At the HSE06+D3 level, C16H12N2ClF [P-1, #2] shows a volume of 10.3 Å³/atom.